DFT results

At the GGA-PBEsol level, the (100) HfCo2Ga5 surface (No. 139) (5.9 Å film) shows a work function of 4.5 eV.
At the LDA level, the (010) Ba6PtAs2 surface (No. 12) (9.2 Å film) shows a work function of 2.5 eV.
At the r²SCAN level, the (100) Pt7AlGe2 surface (No. 139) (4.0 Å film) shows a work function of 5.1 eV.
At the r2SCAN+rVV10 level, the (001) surface of B19 WIr (Pmma) (19.2 Å film) shows a work function of 5.2 eV.
At the LDA level, the (001) Ti3Cu2Al4 surface (No. 12) (13.5 Å film) shows a work function of 4.1 eV.
According to GGA-PBEsol, the (110) surface of Pd5Au4Bi (P4/mmm) (9.5 Å film) has a work function of 5.0 eV.
At the HISS level, the (100) SrAgZn2In surface (No. 44) (4.3 Å film) shows a work function of 3.4 eV.
At the LDA level, the (001) surface of Ir5Rh4 (Immm) (11.4 Å film) shows a work function of 5.4 eV.